Computed values

Calculations on HfZr4Ga (P4/mmm) with GGA-PBEsol yield a mean atomic volume of 20.9 Å³ per atom.